Crystal	Space group	System	Theory	Result
NaCaAs	P4/nmm	type: half-Heusler	the RPA on a second structure type (on r2SCAN's orbitals)	RPA-calculated relative energy E$_{rel}$ of the C1_b (half-Heusler) structure -21 meV/atom; abs(ΔE$_{RPA}$) relative to the half-Heusler phase 21 meV/atom
cobalt tetrafluoride	No. 14	-	r2SCAN+U	calculated E$_{gap}$ 1.15 eV